Calculated properties

Compound; Case; Method; Remark; Result
amorphous InGaZnO4 of low density (5.24 g/cm³); O atom (neighbours Zn at 1.95 Å (which has 4 O), Zn at 1.98 Å (4 O), In at 2.09 Å (5 O), In at 2.24 Å (6 O)), defect-free, quenched sample 6, 1 eV broadening, energy scale calibrated to ZnO's measured peak; r2SCAN with a full core hole; "not checked against measurements; a learned potential made the glass"; "O K-edge absorption cross section at the 1st of 2 peaks 1.07 Mb; O K-edge XAS intensity at the top of peak 2 of 2 (as a cross section) 0.85 Mb"
non-crystalline In–Ga–Zn oxide with [In]:[Ga]:[Zn] = 3:2:1; O atom (neighbours In at 2.06 Å (which has 5 O), In at 2.07 Å (6 O), In at 2.14 Å (6 O)), quenched, defect-free, sample ID 5, 1 eV broadening applied, energy calibrant: measured ZnO peak; r2SCAN with a full core hole; "not checked against measurements; a learned potential made the glass"; "O K-edge absorption cross section at the 1st of 2 peaks 1.09 Mb; O K-edge XAS intensity at the top of peak 2 of 2 (as a cross section) 0.80 Mb"
amorphous Ga-Zn-O with Ga:Zn = 2:1; O atom (neighbours Zn at 1.83 Å (which has 3 O), Zn at 1.87 Å (4 O), Zn at 1.89 Å (4 O)), quenched, defect-free, sample ID 6, 1 eV broadening applied, energy calibrant: measured ZnO peak; LAK with a full core hole on r2SCAN geometries; "not checked against measurements; a learned potential made the glass"; "O K-edge absorption cross section at the 1st of 3 peaks 1.00 Mb; O K-edge XAS intensity at the top of peak 2 of 3 (as a cross section) 0.56 Mb; O K-edge NEXAFS cross section at the 3rd of 3 maxima 0.50 Mb"
amorphous In-Ga-O with In:Ga = 1:2; O atom (neighbours Ga at 1.81 Å (which has 4 O), Ga at 1.87 Å (4 O), In at 2.20 Å (6 O)), quenched, defect-free, sample ID 6, 1 eV broadening applied, energy calibrant: measured ZnO peak; r2SCAN with a full core hole; "not checked against measurements; a learned potential made the glass"; "O K-edge absorption cross section at the 1st of 3 peaks 1.09 Mb; O K-edge XAS intensity at the top of peak 2 of 3 (as a cross section) 1.08 Mb; O K-edge NEXAFS cross section at the 3rd of 3 maxima 0.59 Mb"
amorphous In-Ga-Zn oxide (In:Ga:Zn = 3:1:2); O atom (neighbours Zn at 1.98 Å (which has 4 O), Zn at 2.08 Å (4 O), In at 2.14 Å (6 O), In at 2.16 Å (6 O)), defect-free, quenched sample 6, 1 eV broadening, energy scale calibrated to ZnO's measured peak; r2SCAN with half a core hole; "not checked against measurements; a learned potential made the glass"; "O K-edge absorption cross section at the 1st of 3 peaks 0.82 Mb; O K-edge XAS intensity at the top of peak 2 of 3 (as a cross section) 1.07 Mb; O K-edge NEXAFS cross section at the 3rd of 3 maxima 0.99 Mb"
amorphous In-Zn oxide (In:Zn = 1:2); "O atom (of a hydroxyl; neighbours Zn at 1.96 Å (which has 5 O), Zn at 2.02 Å (4 O), Zn at 2.03 Å (4 O); H at 0.968 Å; 0.97 Å from the defect) at interstitial H (charge +1; as a hydroxyl; nearest metals Zn at 2.5 Å, Zn at 2.6 Å, Zn at 2.6 Å, Zn at 2.7 Å and Zn at 2.9 Å), 1 eV broadening, energy scale calibrated to ZnO's measured peak"; LAK with a full core hole on r2SCAN geometries; "not checked against measurements; a learned potential made the glass"; "O K-edge absorption cross section at the 1st of 4 peaks 1.07 Mb; O K-edge XAS intensity at the top of peak 2 of 4 (as a cross section) 1.09 Mb; O K-edge NEXAFS cross section at the 3rd of 4 maxima 0.59 Mb; maximum cross-section of the 4th of 4 peaks in the O K-edge absorption spectrum 0.52 Mb"
non-crystalline In–Ga–Zn oxide with [In]:[Ga]:[Zn] = 3:1:1; O atom (neighbours In at 2.05 Å (which has 6 O), In at 2.12 Å (6 O), In at 2.15 Å (6 O), In at 2.53 Å (6 O)), quenched, defect-free, sample ID 7, 1 eV broadening applied, energy calibrant: measured ZnO peak; r2SCAN with a full core hole; "not checked against measurements; a learned potential made the glass"; "O K-edge absorption cross section at the 1st of 2 peaks 1.15 Mb; O K-edge XAS intensity at the top of peak 2 of 2 (as a cross section) 0.85 Mb"
amorphous In-Zn-O with In:Zn = 2:1; O atom (neighbours Zn at 2.05 Å (which has 5 O), In at 2.09 Å (6 O), Zn at 2.10 Å (5 O), In at 2.13 Å (6 O)), quenched, defect-free, sample ID 1, 1 eV broadening applied, energy calibrant: measured ZnO peak; r2SCAN with half a core hole; "not checked against measurements; a learned potential made the glass"; "O K-edge absorption cross section at the 1st of 4 peaks 1.15 Mb; O K-edge XAS intensity at the top of peak 2 of 4 (as a cross section) 0.88 Mb; O K-edge NEXAFS cross section at the 3rd of 4 maxima 0.84 Mb; maximum cross-section of the 4th of 4 peaks in the O K-edge absorption spectrum 0.86 Mb"
amorphous Ga-Zn-O with Ga:Zn = 1:5; "O atom (neighbours Ga at 1.88 Å (which has 4 O), Zn at 1.94 Å (4 O), Zn at 2.05 Å (4 O), Zn at 2.27 Å (4 O); 2.79 Å from the defect) at an O vacancy (charge +2; the missing O was bonded to 4 Zn; nearest metals Zn at 2.1 Å, Zn at 2.6 Å, Zn at 2.7 Å, Zn at 2.8 Å and Zn at 3.4 Å), 1 eV broadening applied, energy calibrant: measured ZnO peak"; r2SCAN with a full core hole; "not checked against measurements; a learned potential made the glass"; "O K-edge absorption cross section at the 1st of 4 peaks 0.92 Mb; O K-edge XAS intensity at the top of peak 2 of 4 (as a cross section) 0.87 Mb; O K-edge NEXAFS cross section at the 3rd of 4 maxima 0.83 Mb; maximum cross-section of the 4th of 4 peaks in the O K-edge absorption spectrum 0.57 Mb"
non-crystalline In–Ga–Zn oxide with [In]:[Ga]:[Zn] = 2:1:2; mean spectrum of 56 random O atoms, pristine, broadened by 1 eV, energies aligned to the experimental peak of ZnO; r2SCAN with a full core hole; "not checked against measurements; a learned potential made the glass"; O K-edge XANES peak cross-section (only peak) 0.92 Mb
amorphous In2O3; "O atom (of a hydroxyl; neighbours In at 2.19 Å (which has 6 O), In at 2.32 Å (6 O), In at 2.43 Å (7 O); H at 0.976 Å; 0.98 Å from the defect) at interstitial H (charge +1; as a hydroxyl; nearest metals In at 2.4 Å, In at 2.7 Å, In at 2.7 Å, In at 2.8 Å and In at 2.8 Å), 1 eV broadening applied, energy calibrant: measured ZnO peak"; r2SCAN with half a core hole; "not checked against measurements; a learned potential made the glass"; "O K-edge absorption cross section at the 1st of 4 peaks 0.86 Mb; O K-edge XAS intensity at the top of peak 2 of 4 (as a cross section) 0.89 Mb; O K-edge NEXAFS cross section at the 3rd of 4 maxima 0.97 Mb; maximum cross-section of the 4th of 4 peaks in the O K-edge absorption spectrum 0.47 Mb"
amorphous In-Ga oxide (In:Ga = 1:5); O atom (neighbours Ga at 1.89 Å (which has 4 O), Ga at 1.92 Å (4 O), Ga at 1.94 Å (4 O)), defect-free, quenched sample 4, 1 eV broadening, energy scale calibrated to ZnO's measured peak; r2SCAN with a full core hole; "not checked against measurements; a learned potential made the glass"; "O K-edge absorption cross section at the 1st of 3 peaks 1.44 Mb; O K-edge XAS intensity at the top of peak 2 of 3 (as a cross section) 0.85 Mb; O K-edge NEXAFS cross section at the 3rd of 3 maxima 0.43 Mb"
non-crystalline In–Ga–Zn oxide with [In]:[Ga]:[Zn] = 1:3:2; "O atom (neighbours Ga at 1.86 Å (which has 4 O), Ga at 2.04 Å (5 O), Zn at 2.14 Å (5 O), In at 2.41 Å (6 O); 2.33 Å from the defect) at an O vacancy (charge +2; the missing O was bonded to 2 Ga and 1 Zn; nearest metals Ga at 2.0 Å, Zn at 2.2 Å, Ga at 2.2 Å, Ga at 2.9 Å and Ga at 2.9 Å), 1 eV broadening applied, energy calibrant: measured ZnO peak"; r2SCAN with a full core hole; "not checked against measurements; a learned potential made the glass"; "O K-edge absorption cross section at the 1st of 2 peaks 1.25 Mb; O K-edge XAS intensity at the top of peak 2 of 2 (as a cross section) 0.72 Mb"